Computed values

At the GGA-PBEsol level, AgYOS (No. 25) shows a theoretical density of 5.688 g cm⁻³, a ⟨d_NN⟩ of 2.287 Å, an a of 4.046 Å, a lattice parameter b of 4.376 Å, a length of lattice vector c of 4.037 Å and an avg. NN distance at the Ag site (4 neighbors) of 2.383 Å.